Calculated properties

Within CCSD(T)//ωB97X-D3(BJ), the appearance of F⁺ from gaseous SiH3F under electron impact (co-products: SiH3 + 2 e⁻) (remark: not checked against measurements) is found to have a 0 K thermochemical limit for the reaction of 23.77 eV.
the gas-phase dissociative electron attachment e⁻ + Ta(iPr)F4 → Ta(iPr)F3⁻ (rearranged) + F was studied in PBE0-D3(BJ)//ωB97X-D3(BJ) (remark: not checked against measurements), where its 0 K thermochemical limit for the reaction equals 4.95 eV.
Within CCSD(T)//ωB97X-D3(BJ), NH2⁻ formation via the gas-phase ion-pair process Te(NH2) + e → NH2⁻ + Te⁺ + e (remark: not checked against measurements) is found to have a 0 K thermochemical limit for the reaction of 10.30 eV.
the gas-phase DEA reaction BF2I + e⁻ → BF2 + I⁻ was studied in PBE0-D3(BJ)//ωB97X-D3(BJ) (remark: not checked against measurements), where its 0 K thermochemical limit for the reaction equals 0.54 eV.
dissociative ionization of gaseous AlH3(AsH3) by electron impact to give AlH3 + AsH3⁺ + 2 e⁻ was studied in r2SCAN-D4//ωB97X-D3(BJ) (remark: not checked against measurements), where its 0 K thermochemical limit for the reaction equals 10.22 eV.
the gas-phase dissociative ionization e⁻ + TaCl3(OMe) → TaCl2(OMe)⁺ + Cl + 2 e⁻ was studied in B2GP-PLYP-D3(BJ)//ωB97X-D3(BJ) (remark: not checked against measurements), where its 0 K thermochemical limit for the reaction equals 11.10 eV.
Within ωB97M-V//ωB97X-D3(BJ), the gas-phase dissociative ionization e⁻ + AlH3(SMe2) → AlH2(SMe2)⁺ + H + 2 e⁻ (remark: not checked against measurements) is found to have a 0 K thermochemical limit for the reaction of 9.12 eV.
the gas-phase dissociative electron attachment e⁻ + SnMe(SiH3) → SnMe + SiH3⁻ was studied in PBE0-D3(BJ)//ωB97X-D3(BJ) (remark: not checked against measurements), where its 0 K thermochemical limit for the reaction equals 0.85 eV.
the gas-phase ion-pair formation e⁻ + SiMe(OEt)2 → Si(OEt)2⁺ + CH3⁻ + e⁻ was studied in r2SCAN-D4//ωB97X-D3(BJ) (remark: not checked against measurements), where its 0 K thermochemical limit for the reaction equals 9.94 eV.
Within PBE0-D3(BJ)//ωB97X-D3(BJ), the gas-phase dissociative electron attachment e⁻ + GeH → Ge + H⁻ (remark: not checked against measurements; an atom's spin-orbit lowering may be too small) is found to have a 0 K thermochemical limit for the reaction of 2.15 eV.
Within PBE0-D3(BJ)//ωB97X-D3(BJ), the gas-phase dissociative ionization e⁻ + Ti(NHMe)4 → Ti(NHMe)3⁺ + NHMe + 2 e⁻ (remark: not checked against measurements) is found to have a 0 K thermochemical limit for the reaction of 9.16 eV.
Within B2GP-PLYP-D3(BJ)//ωB97X-D3(BJ), the gas-phase dissociative electron attachment e⁻ + SH(NEtMe) → S(NEtMe)⁻ + H (remark: not checked against measurements) is found to have a 0 K thermochemical limit for the reaction of 1.65 eV.
Within ωB97M-V//ωB97X-D3(BJ), the gas-phase dissociative ionization e⁻ + Rh(acac)(C2H4)2 → Rh(C2H4)2 + acac⁺ (rearranged) + 2 e⁻ (acac: acetylacetonato) (remark: not checked against measurements) is found to have a 0 K thermochemical limit for the reaction of 11.91 eV.
Within B2GP-PLYP-D3(BJ)//ωB97X-D3(BJ), the gas-phase dissociative electron attachment e⁻ + SnCl2(OiPr) → SnCl(OiPr) + Cl⁻ (remark: not checked against measurements) is found to have a 0 K thermochemical limit for the reaction of -1.80 eV.
the gas-phase dissociative ionization e⁻ + BH2(vinyl) → BH(vinyl)⁺ + H + 2 e⁻ was studied in B2GP-PLYP-D3(BJ)//ωB97X-D3(BJ) (remark: not checked against measurements), where its 0 K thermochemical limit for the reaction equals 11.24 eV.
Within CCSD(T)//ωB97X-D3(BJ), the gas-phase dissociative electron attachment e⁻ + BClBr2 → BBr2 + Cl⁻ (remark: not checked against measurements) is found to have a 0 K thermochemical limit for the reaction of 1.46 eV.
Within B2GP-PLYP-D3(BJ)//ωB97X-D3(BJ), the O-loss channel forming CH3CO⁻ in DEA to gaseous OAc (parent molecule: the neutral radical of the acetato ligand) (remark: not checked against measurements) is found to have a 0 K thermochemical limit for the reaction of 4.02 eV.
the gas-phase dissociative ionization e⁻ + GaMe(OiPr) → GaMe + OiPr⁺ (rearranged) + 2 e⁻ was studied in ωB97M-V//ωB97X-D3(BJ) (remark: not checked against measurements), where its 0 K thermochemical limit for the reaction equals 7.83 eV.
Within B2GP-PLYP-D3(BJ)//ωB97X-D3(BJ), the gas-phase ion-pair formation e⁻ + NEt2 → CH3CH2NCH2⁺ + CH3⁻ + e⁻ (parent molecule: diethylaminyl radical) (remark: not checked against measurements) is found to have a 0 K thermochemical limit for the reaction of 9.82 eV.
Within B2GP-PLYP-D3(BJ)//ωB97X-D3(BJ), the gas-phase EI fragmentation of SnH2(CF3) giving [SnH2]⁺ (a loose complex of fragments) + CF3 + 2e⁻ (remark: not checked against measurements) is found to have a 0 K thermochemical limit for the reaction of 9.22 eV.
the gas-phase dissociative electron attachment e⁻ + BMe(OH) → BMe + OH⁻ was studied in PBE0-D3(BJ)//ωB97X-D3(BJ) (remark: not checked against measurements), where its 0 K thermochemical limit for the reaction equals 3.79 eV.
the gas-phase electron–BH2Br collision process yielding the BHBr⁺ fragment ion, a neutral H atom and 2 free electrons was studied in r2SCAN-D4//ωB97X-D3(BJ) (remark: not checked against measurements), where its 0 K thermochemical limit for the reaction equals 11.86 eV.
Within r2SCAN-D4//ωB97X-D3(BJ), the gas-phase ion-pair formation e⁻ + Se(NH2)(OiPr) → Se(NH2)⁻ + OiPr⁺ (rearranged) + e⁻ (remark: not checked against measurements) is found to have a 0 K thermochemical limit for the reaction of 6.53 eV.
the gas-phase DEA pathway of TaCl(OH) with TaCl⁻ as the ionic fragment and OH as the neutral fragment was studied in CCSD(T)//ωB97X-D3(BJ) (remark: not checked against measurements; includes a large, rough spin-orbit shift; a ground state's spin is unsure), where its 0 K thermochemical limit for the reaction equals 4.41 eV.
the gas-phase dissociative electron attachment e⁻ + B2(OH)4 → HOB(OH)B(O)OH⁻ + H (parent molecule: tetrahydroxydiboron) was studied in B2GP-PLYP-D3(BJ)//ωB97X-D3(BJ) (remark: not checked against measurements), where its 0 K thermochemical limit for the reaction equals 1.53 eV.
Within ωB97M-V//ωB97X-D3(BJ), the gas-phase dissociative ionization e⁻ + Ta(NtBu)F3 → TaF3 + NtBu⁺ (rearranged) + 2 e⁻ (remark: not checked against measurements) is found to have a 0 K thermochemical limit for the reaction of 11.71 eV.
Within r2SCAN-D4//ωB97X-D3(BJ), the electron-induced heterolytic cleavage TeF2 → TeF⁺ + F⁻ in the gas phase (remark: not checked against measurements) is found to have a 0 K thermochemical limit for the reaction of 9.47 eV.
the gas-phase dissociative ionization e⁻ + Ta(NtBu)(NMe2)3 → Ta(NMe2)3 + NtBu⁺ (rearranged) + 2 e⁻ was studied in PBE0-D3(BJ)//ωB97X-D3(BJ) (remark: not checked against measurements), where its 0 K thermochemical limit for the reaction equals 12.05 eV.
Within r2SCAN-D4//ωB97X-D3(BJ), the gas-phase dissociative ionization e⁻ + ZrCl3(OtBu) → ZrCl3⁺ + OtBu + 2 e⁻ (remark: not checked against measurements) is found to have a 0 K thermochemical limit for the reaction of 12.78 eV.
Within ωB97M-V//ωB97X-D3(BJ), the gas-phase ion-pair formation e⁻ + CClBrI → CClI⁺ + Br⁻ + e⁻ (remark: not checked against measurements) is found to have a 0 K thermochemical limit for the reaction of 7.67 eV.
Within PBE0-D3(BJ)//ωB97X-D3(BJ), the gas-phase ion-pair formation e⁻ + TaF5(PMe3) → TaF4(PMe3)⁺ + F⁻ + e⁻ (remark: not checked against measurements) is found to have a 0 K thermochemical limit for the reaction of 8.82 eV.
the gas-phase ion-pair formation e⁻ + RuCp(allyl) → RuCp⁺ + allyl⁻ + e⁻ was studied in PBE0-D3(BJ)//ωB97X-D3(BJ) (remark: not checked against measurements), where its 0 K thermochemical limit for the reaction equals 9.13 eV.